BaCaAsF (P4/nmm)
functional: hybrid DFT (HSE06)
theoretical minimum direct band gap: 2.42 eV
theoretical band gap with SOC: 2.10 eV

MgVRh (I4/mmm, No. 139)
functional: DFT (r2SCAN)
Drude plasma energy ħΩ_p: 2.89 eV
rms electron group velocity at E_F: 3.50 ×10⁵ m/s
ρλ: 25.4 ×10⁻¹⁶ Ω m²
lowest free-carrier plasma energy: 1.55 eV
maximum Drude plasma frequency: 3.37 eV
resistivity × MFP along the best axis: 19.7 ×10⁻¹⁶ Ω m²

CePuCl6 (P-6, No. 174)
functional: r²SCAN+U
5d orbital population per Ce atom (occupied states): 1.5
4f orbital population per Ce atom (occupied states): 1.2
band center ε_4f − E_VBM of occupied Ce states: -0.20 eV
6d orbital population per Pu atom (occupied states): 1.7
5f orbital population per Pu atom (occupied states): 5.2
band center ε_5f − E_VBM of occupied Pu states: -1.02 eV

La3Mg7Ir4 (C2/m)
functional: DFT (r2SCAN)
density of states at the Fermi level: 0.39 per eV per atom

Ti2V3Si4 (P2_1/c, No. 14)
functional: DFT (r2SCAN)
E_form: -0.75 eV/atom

Hf3Pt12In (P4/mmm)
functional: DFT (r2SCAN)
theoretical band gap E_g: 0.00 eV

NiRhCu4 (P4/mmm, No. 123)
functional: DFT (r2SCAN)
reflectance (λ = 450 nm): 58 %
reflectance (λ = 550 nm): 63 %
reflectance (λ = 633 nm): 66 %
reflectance (λ = 650 nm): 67 %

Ti3NbMn8 (P3m1, No. 156)
functional: DFT (r2SCAN)
Nb-site V_zz: -2.73 ×10²¹ V/m²
electric field gradient asymmetry η at the niobium nucleus: 0.01
Nb quadrupolar coupling magnitude: 21.1 MHz
highest nuclear quadrupole resonance frequency of niobium: 3.52 MHz

La3Ga4Ge4 (Immm, No. 71)
functional: DFT (r2SCAN)
E_form: -0.60 eV/atom

MgTiRh4Zn2 (P4/mmm, No. 123)
functional: DFT (r2SCAN)
E_form: -0.69 eV/atom

Ti2TaZnC (P4/mmm, No. 123)
functional: DFT (r2SCAN)
Re ε_r at 633 nm wavelength: 14
imaginary part of the dielectric function at 633 nm: 23

PaF4 (P-421c)
functional: hybrid DFT (HSE06)
theoretical minimum direct band gap: 2.94 eV